Calculated properties

PBEsol predicts that Ba2TiSnO6 (P4/mmm, No. 123) (+1% uniaxial strain along [001]) (remark: doubtful) has a reciprocal of the direction-averaged inverse hole effective mass of 1.106 m₀.

r2SCAN predicts that ordered Ga0.25Al0.75As (Cm, No. 8) (+1.5% shear strain between [001] and [010]) has a reciprocal of the direction-averaged inverse hole effective mass of 0.280 m₀, an energy difference ΔE with respect to the unstrained lattice of 0.729 meV atom⁻¹ and a shear stress component of 0.680 GPa.

PBE gives monoclinic WO3 (P21/c, No. 14) (remark: doubtful) a reciprocal of the direction-averaged inverse hole effective mass of 1.633 m₀.

PBEsol predicts that cubic PbTiO3 has a reciprocal of the direction-averaged inverse hole effective mass of 0.416 m₀.

PBEsol predicts that PbZnSSe (R3m) has a reciprocal of the direction-averaged inverse hole effective mass of 0.617 m₀.

r2SCAN predicts that a 2D slab of ZrSSe has a reciprocal of the direction-averaged inverse hole effective mass of 0.221 m₀.

PBEsol predicts that Hg2WO4 (C2/c, No. 15) has a reciprocal of the direction-averaged inverse hole effective mass of 0.564 m₀.

In the lab, unstrained SiC (α, hexagonal, P63mc) shows a hole mass of 1 m_e. SCAN gives 24R-SiC (R3m, No. 160) (+3% biaxial strain in the (0001) plane) a reciprocal of the direction-averaged inverse hole effective mass of 0.491 m₀.

PBE predicts that Ba3HfSn2O9 (P4/mmm, No. 123) (at 3 GPa) has a reciprocal of the direction-averaged inverse hole effective mass of 1.579 m₀.

PBE gives ordered Ba0.5Sr0.5HfO3 (Cmmm, No. 65) (remark: doubtful) a reciprocal of the direction-averaged inverse hole effective mass of 1.305 m₀.

r2SCAN+rVV10 predicts that ordered W0.25Mo0.75Te2 (Pmm2, No. 25) (remark: doubtful) has a reciprocal of the direction-averaged inverse hole effective mass of 1.358 m₀.

TPSS gives Ge3Hf3N8 (P-6, No. 174) (-1% biaxial strain in the (0001) plane) a reciprocal of the direction-averaged inverse hole effective mass of 1.378 m₀.

PBE+U predicts that Pb3ZrTi2O9 (Pm, No. 6) (+1.6% biaxial strain in the (010) plane, other dimensions held) (remark: doubtful) has a reciprocal of the direction-averaged inverse hole effective mass of 0.657 m₀.

PBE+SOC predicts that HfSiC2 (P3m1, No. 156) (-1% biaxial strain in the (11-20) plane) (remark: doubtful) has a reciprocal of the direction-averaged inverse hole effective mass of 0.833 m₀.

revPBE+D3 gives MgZn2SeTe2 (P3m1, No. 156) a reciprocal of the direction-averaged inverse hole effective mass of 0.282 m₀, an arithmetic mean of the Voigt and Reuss shear moduli of 14.88 GPa, an E_VRH of 40.30 GPa, a stiffness matrix element C11 of 70.84 GPa and a stiffness matrix element C12 of 34.57 GPa.

PBEsol gives ordered Ge0.125Si0.875C (P3m1, No. 156) (+1.5% uniaxial strain along [0001]) a reciprocal of the direction-averaged inverse hole effective mass of 0.592 m₀.

In the lab, unstrained GaN (P63mc) shows a hole mass of 0.6 m_e (density-of-states). PBE+D3(BJ) predicts that GaN (+1.5% biaxial strain in the (0001) plane, other dimensions held) has a reciprocal of the direction-averaged inverse hole effective mass of 0.357 m₀, an energy difference ΔE with respect to the unstrained lattice of 6.966 meV atom⁻¹ and an average in-plane normal stress (+ tensile, − compressive) of 5.949 GPa.

PBEsol gives ordered BaZr0.5Ti0.5O3 (P4/mmm, No. 123) (remark: doubtful) a reciprocal of the direction-averaged inverse hole effective mass of 1.259 m₀.

Experimentally, unstrained AlSb (zincblende, F-43m) has a hole mass of 0.4 m_e (300 K). PBEsol gives AlSb (+1% uniaxial strain along [111]) a reciprocal of the direction-averaged inverse hole effective mass of 0.172 m₀, an energy difference ΔE with respect to the unstrained lattice of 0.802 meV atom⁻¹ and a tension-positive uniaxial stress of 0.895 GPa.

PBEsol predicts that Ge6STe5 (P1, No. 1) (+1.5% biaxial strain in the (001) plane) (remark: doubtful: the gap is so narrow that the bands may be inverted) has a reciprocal of the direction-averaged inverse hole effective mass of 0.175 m₀.

PBEsol gives ordered PbZr0.5Ti0.5O3 (P4mm, No. 99) (-3% biaxial strain in the (001) plane, other dimensions held) a reciprocal of the direction-averaged inverse hole effective mass of 0.446 m₀, an energy difference ΔE with respect to the unstrained lattice of 26.75 meV atom⁻¹ and an average in-plane normal stress (+ tensile, − compressive) of -11.39 GPa.

r2SCAN+rVV10 predicts that Al2GaBAs4 (P-42m) (-1.2% biaxial strain in the (001) plane) has a reciprocal of the direction-averaged inverse hole effective mass of 0.405 m₀.

PBE+D3 gives perovskite MgGeO3 (Pnma, No. 62) a reciprocal of the direction-averaged inverse hole effective mass of 1.173 m₀.

GFN1-xTB (tight binding) predicts that HfSi3C4 (P3m1, No. 156) (remark: doubtful) has a reciprocal of the direction-averaged inverse hole effective mass of 1.683 m₀.